DFT results

Q: What does r2SCAN give for TaRuCN (space group No. 156)?
A: The volume is 10.6 Å³ per atom.

Task: estimate the PBE result for CoNiSi₂ (space group No. 31) (-1% biaxial strain in the (100) plane).
Answer: volume 11.9 Å³ per atom